Computed values

## gaseous Ir(O2CH)2⁻, singlet, anion of: bis(formato)iridium
ωB97X-D3(BJ) results
remark: a ground state's spin is unsure
Ir-O distance (center to ligand): 2.136 Å
smallest O-Ir-O angle: 61 degrees
largest O-Ir-O angle: 180 degrees

## transition state of the gas-phase protolysis Ir(acac)(CO)2 + CH3OH → Ir(CH3O)(CO)2 + Hacac, singlet path; Hacac: acetylacetone (enol), acac: acetylacetonate
ωB97X-D3(BJ) results
Ir-O distance (breaking bond): 2.08 Å
Ir-O Mayer bond order (breaking bond): 0.33
H-O distance (breaking bond): 2.21 Å
H-O Mayer bond order (breaking bond): 0.08
Ir-O distance (forming bond): 1.98 Å
Ir-O Mayer bond order (forming bond): 0.63

## transition state of the gas-phase ligand exchange Ir(acac)(CO)2 + Al(CH3)3 → Ir(CH3)(CO)2 + Al(acac)(CH3)2, singlet path; acac: acetylacetonate
ωB97X-D3(BJ) results
Ir-O distance (breaking bond): 2.08 Å
Ir-O Mayer bond order (breaking bond): 0.54
Al-C distance (breaking bond): 2.03 Å
Al-C Mayer bond order (breaking bond): 0.85
Ir-C distance (forming bond): 2.56 Å
Ir-C Mayer bond order (forming bond): 0.23

## gaseous Ir(OMe)2⁺, singlet, cation of: dimethoxoiridium
ωB97X-D3(BJ) results
Ir-O distance (center to ligand): 1.709 Å
O-Ir-O angle: 179 degrees

## gas-phase ligand exchange Ir(acac)(CO)2 + Zn(C2H5)2 → Ir(C2H5)(CO)2 + Zn(C2H5)(acac), acac: acetylacetonate
ωB97X-D3(BJ) results
Ir-O distance (reacting bond in the first reactant): 2.04 Å
Ir-O Mayer bond order (reacting bond in the first reactant): 0.94
Hirshfeld charge on the Ir in the first reactant: 0.09 e
Zn-C distance (reacting bond in the second reactant): 1.96 Å
Zn-C Mayer bond order (reacting bond in the second reactant): 0.97
Hirshfeld charge on the Zn in the second reactant: 0.48 e

## gaseous IrO2Br2⁻, singlet, anion of: dibromodioxoiridium
ωB97X-D3(BJ) results
Ir-O distance (center to ligand): 1.688 Å
Ir-Br distance (center to ligand): 2.512 Å
Br-Ir-Br angle: 180 degrees
Br-Ir-O angle: 90 degrees
O-Ir-O angle: 180 degrees

## intermediate of the gas-phase ligand exchange Ir(acac)(CO)2 + SiH2Cl2 → IrH(CO)2 + SiHCl2OC(CH3)(CHC(CH3)(O)), singlet, whose only reacting bonds are the old Ir-O and the new Ir-H, off the path; acac: acetylacetonate
ωB97X-D3(BJ) results
Ir-O distance (bond that the reaction breaks): 2.06 Å
Ir-O Mayer bond order (bond that the reaction breaks): 0.77
Si-H distance (bond that the reaction breaks): 2.63 Å
Si-H Mayer bond order (bond that the reaction breaks): 0.08
Ir-H distance (bond that the reaction forms): 1.61 Å
Ir-H Mayer bond order (bond that the reaction forms): 0.82

## gaseous Ir(acac)(chd), name: (acetylacetonato)(1,3-cyclohexadiene)iridium
ωB97X-D3(BJ) results
Ir-O distance (center to ligand): 2.051 Å
shortest Ir-C distance (center to ligand): 2.069 Å
longest Ir-C distance (center to ligand): 2.101 Å
O-Ir-O angle: 88 degrees
O-Ir-chd angle: 136 degrees

## gaseous IrO2Br2⁺, singlet, cation of: dibromodioxoiridium
ωB97X-D3(BJ) results
Ir-O distance (center to ligand): 1.660 Å
Ir-Br distance (center to ligand): 2.329 Å
Br-Ir-Br angle: 89 degrees
Br-Ir-O angle: 107 degrees
O-Ir-O angle: 131 degrees

## gaseous IrO2I2⁻, singlet, anion of: diiododioxoiridium
ωB97X-D3(BJ) results
Ir-O distance (center to ligand): 1.689 Å
Ir-I distance (center to ligand): 2.688 Å
I-Ir-I angle: 180 degrees
I-Ir-O angle: 90 degrees
O-Ir-O angle: 180 degrees

## the transition state of the gas-phase silylation Ir(acac)(CO)2 + SiHCl3 → Ir(SiCl3)(CO)2 + Hacac, singlet path, step 1 of 2; Hacac: acetylacetone (enol), acac: acetylacetonate
ωB97X-D3(BJ) results
Ir-O distance (bond that the reaction breaks): 2.05 Å
Ir-O Mayer bond order (bond that the reaction breaks): 0.85
H-Si distance (bond that the reaction breaks): 1.58 Å
H-Si Mayer bond order (bond that the reaction breaks): 0.72
Ir-Si distance (bond that the reaction forms): 2.49 Å
Ir-Si Mayer bond order (bond that the reaction forms): 0.52

## gaseous Ir(acac)(chd)⁻, doublet, anion of: (acetylacetonato)(1,3-cyclohexadiene)iridium
ωB97X-D3(BJ) results
Ir-O distance (center to ligand): 2.020 Å
shortest Ir-C distance (center to ligand): 2.057 Å
longest Ir-C distance (center to ligand): 2.096 Å
O-Ir-O angle: 90 degrees
O-Ir-chd angle: 135 degrees

## gaseous Ir(O)H2⁺, triplet, cation of: dihydridooxoiridium
ωB97X-D3(BJ) results
Ir-O distance: 1.691 Å
Ir-H distance (center to ligand): 1.543 Å
H-Ir-H angle: 84 degrees
smallest H-Ir-O angle: 95 degrees
largest H-Ir-O angle: 96 degrees

## gaseous Ir(acac)(C4H6), name: (acetylacetonato)(butadiene)iridium
ωB97X-D3(BJ) results
Ir-O distance (center to ligand): 2.048 Å
shortest Ir-C distance (center to ligand): 2.072 Å
longest Ir-C distance (center to ligand): 2.100 Å
C4H6-Ir-O angle: 136 degrees
O-Ir-O angle: 88 degrees

## gas-phase protolysis Ir(acac)3 + HCl → Ir(acac)2Cl + Hacac, Hacac: acetylacetone (enol), acac: acetylacetonate
ωB97X-D3(BJ) results
Ir-O distance (reacting bond in the first reactant): 2.01 Å
Ir-O Mayer bond order (reacting bond in the first reactant): 1.12
Hirshfeld charge on the Ir in the first reactant: 0.36 e
H-Cl distance (reacting bond in the second reactant): 1.28 Å
H-Cl Mayer bond order (reacting bond in the second reactant): 0.99

## gaseous IrO2⁻, singlet, anion of: iridium dioxide
ωB97X-D3(BJ) results
Ir-O distance (center to ligand): 1.706 Å
O-Ir-O angle: 179 degrees

## reactant complex of the gas-phase ligand exchange Ir(acac)(cod) + BH3 → IrH(cod) + BH2OC(CH3)(CHC(CH3)(O)), singlet; acac: acetylacetonate, cod: 1,5-cyclooctadiene
ωB97X-D3(BJ) results
Ir-O distance (bond that the reaction breaks): 2.12 Å
Ir-O Mayer bond order (bond that the reaction breaks): 0.65
B-H distance (bond that the reaction breaks): 1.26 Å
B-H Mayer bond order (bond that the reaction breaks): 0.76
Ir-H distance (bond that the reaction forms): 1.94 Å
Ir-H Mayer bond order (bond that the reaction forms): 0.18

## gaseous IrOCl, name: chlorooxoiridium
ωB97X-D3(BJ) results
Ir-O distance: 1.651 Å
Ir-Cl distance: 2.153 Å
Cl-Ir-O angle: 158 degrees

## gaseous Ir(OMe)2⁻, triplet, anion of: dimethoxoiridium
ωB97X-D3(BJ) results
Ir-O distance (center to ligand): 1.931 Å
O-Ir-O angle: 180 degrees